DFT results

| compound | symmetry | system | functional | remark | result | measured |
|---|---|---|---|---|---|---|
| trigonal InGa2N3 | P3m1 | +6.75% shear strain between [11-20] and [0001] | PW91 | - | orientationally averaged effective hole mass (harmonic average) 0.320 m₀ | - |
| monoclinic ScBN2 | Cm | - | r2SCAN meta-GGA | - | orientationally averaged effective hole mass (harmonic average) 1.046 m₀ | - |
| orthorhombic ZrGeO4 | Cmmm | - | DFT-LDA | - | orientationally averaged effective hole mass (harmonic average) 1.693 m₀ | - |
| cubic K2AuScCl6 | Fm-3m | - | DFT (PBEsol) | - | orientationally averaged effective hole mass (harmonic average) 0.731 m₀ | - |
| rhombohedral ScAlO3 | R32 | - | r2SCAN meta-GGA | doubtful | orientationally averaged effective hole mass (harmonic average) 1.738 m₀ | - |
| trigonal YInAlN3 | P-3m1 | P-3m1 order with 33% unlike pairs | DFT (PBE) | - | orientationally averaged effective hole mass (harmonic average) 0.651 m₀; G_VRH 82.28 GPa; E_Hill 213.6 GPa; maximum zone-centre vibrational frequency of the computational cell 637.4 cm⁻¹; relative energy E_rel (reference: P3m1 ordering) 2.540 meV/atom; Poisson's ratio (Voigt–Reuss–Hill average) 0.298 | - |
| trigonal In5AlP5As | P3m1 | +2.4% uniaxial strain along [1-100] | PBE+D4 | - | orientationally averaged effective hole mass (harmonic average) 0.138 m₀ | - |
| rhombohedral SnSi4C5 | R3m | +3.6% biaxial strain in the (11-20) plane, other dimensions held | GFN1-xTB (tight binding) | - | orientationally averaged effective hole mass (harmonic average) 1.114 m₀; strain energy per atom 42.59 meV/atom; avg. in-plane stress (+ = tension) 15.03 GPa | - |
| monoclinic PbGeSi2O8 | Pm | - | DFT (PBE) | doubtful | orientationally averaged effective hole mass (harmonic average) 4.746 m₀ | - |
| Na2SnBr3I3 | Fmm2 | - | DFT-LDA | doubtful: it relaxed to a cell whose proportions differ from the given one's by over 8% | orientationally averaged effective hole mass (harmonic average) 0.658 m₀ | - |
| trigonal Mg6S5Te | P3m1 | - | DFT (PBEsol) | - | orientationally averaged effective hole mass (harmonic average) 0.450 m₀ | - |
| calcite CaCO3 | R-3c | +0.75% shear strain between [1-100] and [0001] | LAK | doubtful | orientationally averaged effective hole mass (harmonic average) 2.672 m₀ | - |
| LaScAl2O6 | P-3m1 | +1% biaxial strain in the (10-10) plane | DFT (PBE) | - | orientationally averaged effective hole mass (harmonic average) 1.758 m₀; strain energy per atom 1.647 meV/atom; avg. in-plane stress (+ = tension) 2.162 GPa | - |
| orthorhombic PbCd4Se5 | Imm2 | - | DFT (PBE) | - | orientationally averaged effective hole mass (harmonic average) 2.158 m₀ | - |
| orthorhombic W3MoS8 | Imm2 | - | GFN1-xTB (tight binding) | - | orientationally averaged effective hole mass (harmonic average) 0.753 m₀ | - |
| orthorhombic Na2GeO3 | Cmc2_1 | at 5 GPa | DFT-LDA | - | orientationally averaged effective hole mass (harmonic average) 2.753 m₀ | - |
| triclinic SiPCl | P1 | -1.6% uniaxial strain along [001] | r²SCAN+D3(BJ) | - | orientationally averaged effective hole mass (harmonic average) 0.406 m₀; strain energy per atom 2.429 meV/atom; tension-positive uniaxial stress -1.683 GPa | - |
| trigonal SiH | P-3m1 | -1% biaxial strain in the (0001) plane | r2SCAN meta-GGA | doubtful | orientationally averaged effective hole mass (harmonic average) 0.274 m₀ | - |
| Zn5S3Se2 | Cm | - | r2SCAN meta-GGA | - | orientationally averaged effective hole mass (harmonic average) 0.395 m₀ | - |
| LiNO3 | R3m | - | PBE+D3(BJ) | - | orientationally averaged effective hole mass (harmonic average) 2.106 m₀ | - |
| rhombohedral GeTe | - | - | DFT (PBE) | - | orientationally averaged effective hole mass (harmonic average) 0.237 m₀ | hole mass 0.3 m_e (2e+20 carriers per cm³, density-of-states) |
| La2YLuO6 | Pm | on the lattice of La2YScO6 | MS2 | doubtful | orientationally averaged effective hole mass (harmonic average) 2.324 m₀ | - |
| GaAlO3 | Cm | -4.5% biaxial strain in the (001) plane | DFT (PBE) | doubtful | orientationally averaged effective hole mass (harmonic average) 2.521 m₀ | - |
| tetragonal Sr3HfZr2O9 | P4/mmm | - | mBJ | doubtful | orientationally averaged effective hole mass (harmonic average) 1.424 m₀ | - |
| monoclinic Al2PAs | Cm | - | DFT (PBE) | - | orientationally averaged effective hole mass (harmonic average) 0.291 m₀; G_VRH 43.31 GPa; E_Hill 108.9 GPa; Poisson's ratio (Voigt–Reuss–Hill average) 0.257; empirically predicted hardness H_V 6.540 GPa | - |
| trigonal AgAlS2 | P3m1 | +2% uniaxial strain along [1-100], other dimensions held | r2SCAN meta-GGA | - | orientationally averaged effective hole mass (harmonic average) 0.849 m₀; strain energy per atom 2.895 meV/atom; tension-positive uniaxial stress 2.411 GPa | - |
| monoclinic WMoO4 | Cm | - | rev-vdW-DF2 | - | orientationally averaged effective hole mass (harmonic average) 0.473 m₀ | - |
| orthorhombic GeF2 | Pnma | - | PBE+D3(BJ) | doubtful | orientationally averaged effective hole mass (harmonic average) 7.332 m₀ | - |
| trigonal GeBi3SbSe7 | P3m1 | - | GLLB-SC | - | orientationally averaged effective hole mass (harmonic average) 0.203 m₀ | - |
| cubic K2SeBr6 | Fm-3m | - | r²SCAN+D3(BJ) | doubtful | orientationally averaged effective hole mass (harmonic average) 0.894 m₀ | - |
| rhombohedral BeGeS3 | R3m | - | PBE+D3(BJ) | - | orientationally averaged effective hole mass (harmonic average) 0.550 m₀ | - |
| NaLiY2S4 | P-1 | P-1 order | r2SCAN meta-GGA | - | orientationally averaged effective hole mass (harmonic average) 0.662 m₀; relative energy E_rel (reference: C2/m ordering) 21.88 meV/atom | - |